Within transition-state theory on r2SCAN+rVV10, the reaction Si-CH3 + H2O → Si-OH + CH4 of one molecule with one Si-CH3 bond in hydrogenated amorphous silicon carbonitride (a-SiCN:H, 39 at.% H, Si36N22C28H54 cell) (at one 1.86 Å bond picked as typical, with the attacked Si bonded to 2 N and 2 C, and the leaving C to 3 H and 1 Si at angles of 110°, 110° and 113° to the bond) (remark: not checked against measurements; the glass is a bond-switching model; no tunnelling or back reaction) is found to have a base-10 logarithm of the ZPE-inclusive rate prefactor in s⁻¹ at 25 °C of 13.0, a base-10 logarithm of the unimolecular rate constant in s⁻¹ for reaction of the pre-reactive complex at 400 °C of -4.8, a base-10 logarithm of the per-bond reaction rate in s⁻¹ under equilibrium with the gas phase (p = 1 bar, T = 400 °C) of -7.9, a base-10 logarithm of the ZPE-inclusive rate prefactor in s⁻¹ at 400 °C of 12.0, a base-10 logarithm of the unimolecular rate constant in s⁻¹ for reaction of the pre-reactive complex at 900 °C of 2.1 and a base-10 logarithm of the per-bond reaction rate in s⁻¹ under equilibrium with the gas phase (p = 1 bar, T = 900 °C) of -2.3.